Calculated properties

rSCAN predicts that FeSb in P63/mmc (remark: doubtful) has an average DOS within approximately ±0.4 eV of the Fermi level of 1.181 states/eV per atom. GGA-PBE gives Sr2HfTiO6 in I4/m (+2% uniaxial strain along [110]) an atomic volume of 13 Å³ per atom. GGA-PBEsol predicts that Mg6CdZnO8 in P4/mmm has an atomic volume of 10 Å³ per atom. PET-OMAD-S (machine-learned potential) gives AgBiOTe in P4/nmm (+3.38% shear strain between [100] and [001]) an elastic strain energy of 2.209 meV per atom and a tangential stress of 0.979 GPa. SevenNet-l3i5 (machine-learned potential) gives Li2BiAsF12 in P-1 (-0.8% biaxial strain in the (001) plane) an elastic strain energy of 0.220 meV per atom and an average in-plane stress (tensile positive) of -0.322 GPa. r2SCAN meta-GGA predicts that EuBi3 in P4/mmm (-1.5% biaxial strain in the (001) plane) has an atomic volume of 31 Å³ per atom. HSEsol gives GaBP2 in P3m1 a computed energy band gap of 0.7 eV. vdW-DF-cx predicts that Ge5Sn in I-4m2 has an average DOS within approximately ±0.2 eV of the Fermi level of 0.047 states/eV per atom. vdW-DF gives BaNiF4 in Cmc21 (+0.75% uniaxial strain along [100]) a magnetic moment per atom of 0.3 μ_B/atom. GGA-PBEsol predicts that TaNbO5 in P2/m (+1.5% biaxial strain in the (001) plane, other dimensions held) has an average distance from each atom to its closest neighbor of 1.944 Å, a minimum first-shell coordination distance d_min of O of 1.886 Å and a longest O–X distance (X = first-shell neighbor) of 2.173 Å. GGA-PBEsol predicts that TaNbCN in P3m1 (+1% biaxial strain in the (0001) plane) has a computed energy band gap of 0.0 eV. revPBE+D3 predicts that CdZn2Te3 in C222_1 (+2.25% biaxial strain in the (100) plane) has a hole conductivity effective mass (directional harmonic mean) of 0.196 m_0, an elastic strain energy of 4.012 meV per atom and an average in-plane stress (tensile positive) of 0.880 GPa.